{"compound": "amorphous 1:1:2 indium-gallium-zinc oxide", "system": "Zn atom (bonded to 5 O and 1 H; to 4 O without the defect; 1.91 Å from the defect) at interstitial H (charge -1; as H on metal; nearest metals Zn at 1.6 Å, Zn at 1.9 Å, Ga at 2.5 Å, Zn at 2.6 Å and Ga at 3.0 Å)", "method": "HSE06 on r2SCAN geometries", "remark": "such values missed their lab check; a learned potential made the glass; usually not the lowest form at this charge; the sign means little, as η is near 1", "quadrupole coupling C_Q of ⁶⁷Zn [MHz]": 9.9}
{"compound": "monoclinic ZrO2", "space_group": "P21/c", "system": "Ga on Zr's site, net spin 1 μB at charge 0 and 0 μB at charge -1", "method": "DD-r2SCAN", "remark": "the same atoms are lower as another defect; the host also self-traps holes; from an extrapolated curve; such barriers missed their lab check, and real ones can be far lower", "classical capture barrier from the configuration-coordinate curves (hole capture at charge -1) [eV]": 0.00, "Marcus capture barrier (hole capture at charge -1) [eV]": 0.00}